Calculated properties

With DFT (r2SCAN), we obtain for Mo on In's site next to a vacancy of In in bixbyite In2O3 (Ia-3) (charge 0, on the In site with 6 O at 2.18 Å and the In site with 6 O at 2.13 to 2.23 Å) (remark: such values missed their lab check, which had only other elements) an initial-state shift in In 3d core-electron binding energy (ΔCEBE) from its perfect-crystal value, for a single atom 2.9 Å from the defect center of 0.07 eV, an initial-state shift in In 3d core-electron binding energy (ΔCEBE) from its perfect-crystal value, for a single atom 3.0 Å from the defect center of 0.05 eV, an initial-state In 3d core-level shift (CLS) in binding energy vs. pristine bulk, mean over 2 atoms 4.4 Å from the defect centre of -0.52 eV and an initial-state shift in In 3d core-electron binding energy (ΔCEBE) from its perfect-crystal value, for a single atom 5.0 Å from the defect center of -0.61 eV.